Computed values

crystal; space group; method; result
Sr2CaV2O8; R-3m; r2SCAN meta-GGA; "magnitude of the Ca quadrupole coupling constant 4.82 MHz; max. NQR freq. (Ca) 1.03 MHz; electric field gradient Vzz at V -0.22 ×10²¹ V/m²; asymmetry parameter η of the V EFG tensor 0.00; magnitude of the V quadrupole coupling constant 0.278 MHz; max. NQR freq. (V) 0.060 MHz"
TaNbB3; Cmcm; r2SCAN meta-GGA; "magnitude of the Nb quadrupole coupling constant 35.0 MHz; max. NQR freq. (Nb) 5.79 MHz"
YRh4ZnGa2; P4/mmm, No. 123; r2SCAN meta-GGA; "magnitude of the Zn quadrupole coupling constant 0.675 MHz; max. NQR freq. (Zn) 0.203 MHz"
zirconium nickel tin (ZrNiSn); P63mc, No. 186; r2SCAN meta-GGA; "magnitude of the Ni quadrupole coupling constant 3.15 MHz; max. NQR freq. (Ni) 1.57 MHz; electric field gradient Vzz at Sn 7.78 ×10²¹ V/m²; asymmetry parameter η of the Sn EFG tensor 0.00"
RbAu(SO4)2; P-1; r2SCAN meta-GGA; "magnitude of the S quadrupole coupling constant 9.24 MHz; max. NQR freq. (S) 5.09 MHz"
Ti4In2BN; P-3m1, No. 164; r2SCAN meta-GGA; "magnitude of the B quadrupole coupling constant 0.124 MHz; max. NQR freq. (B) 0.062 MHz; electric field gradient Vzz at N -0.44 ×10²¹ V/m²; asymmetry parameter η of the N EFG tensor 0.00; magnitude of the N quadrupole coupling constant 0.217 MHz; max. NQR freq. (N) 0.163 MHz"
ThRu3Si2; P6/mmm; r2SCAN meta-GGA; "magnitude of the Ru quadrupole coupling constant 88.4 MHz; max. NQR freq. (Ru) 26.4 MHz; electric field gradient Vzz at Si -2.82 ×10²¹ V/m²; asymmetry parameter η of the Si EFG tensor 0.00"
V4RuRh4; I4/mmm, No. 139; r2SCAN meta-GGA; "magnitude of the Ru quadrupole coupling constant 67.4 MHz; max. NQR freq. (Ru) 20.2 MHz; electric field gradient Vzz at Rh 2.23 ×10²¹ V/m²; asymmetry parameter η of the Rh EFG tensor 0.95"